DFT results

Crystal, Method, Remark, "Log10 of the backward rate constant in s⁻¹ (300 °C, per site at unit coverages)"
elementary step Al(N(CH3)2)Br* → N(CH3)2* + AlBr* on Al3Ta(110) (Al termination), harmonic transition-state theory on RPBE//rev-vdW-DF2, the surface itself rearranges, 9.3